Simulation summary

At the r²SCAN level, Y3GeS2 (#71) shows a total magnetic moment per atom of 0.00 μB per atom. According to r²SCAN, LuNbSi (#129) (remark: the magnetic order is undecided) has a total magnetic moment per atom of 0.20 μB per atom. According to r²SCAN, BaThPd2P2 (#164) has a total magnetic moment per atom of 0.00 μB per atom. At the r²SCAN+rVV10 level, NaRuOBr4 (#12) (remark: the magnetic order is undecided) shows a total magnetic moment per atom of 0.00 μB per atom. At the r²SCAN+rVV10 level, YZr4N4 (#87) shows a total magnetic moment per atom of 0.00 μB per atom. According to HSE06, PbNi(BO3)2 (#148) (remark: the magnetic order is undecided) has a total magnetic moment per atom of 0.00 μB per atom. At the HSE06+D3 level, P2Te3 (#166) shows a total magnetic moment per atom of 0.00 μB per atom. According to r²SCAN, MgCu4Sb (#216) has a total magnetic moment per atom of 0.00 μB per atom.